Calculated properties

[PBE] HfSnGeSi3N8 [Pm]: lattice constant a = 8.007 Å, lattice constant b = 3.117 Å, lattice constant c = 8.062 Å, density = 5.215 g/cm³, mean distance to the nearest neighbour = 1.809 Å, β of the conventional cell = 116.4 °